Formula	Symmetry	Case	Functional	Remark	Result
Nb3Hf2Ta3C8	P2/m	-	MACE-MPA-0 (machine-learned potential)	-	energy of formation -0.73 eV/atom
magnesium cadmium mercury selenide MgCdHg2Se4	No. 121	-	SevenNet-0 (machine-learned potential)	-	shear modulus (Hill average) 12.61 GPa; Young's modulus (Hill average) 34.51 GPa; elastic constant C11 54.14 GPa; elastic constant C12 38.75 GPa; elastic constant C13 38.65 GPa; elastic constant C33 53.14 GPa
2H-ScCuO2	-	-0.75% axial strain in the [0001] direction	GLLB-SC	doubtful	hole mass (harmonic mean over directions) 5.010 m_e
Sr2AsCl	No. 166	-	PBEsol	doubtful	mean electronic relative permittivity 5.985; long-wavelength refractive index (mean over directions) 2.446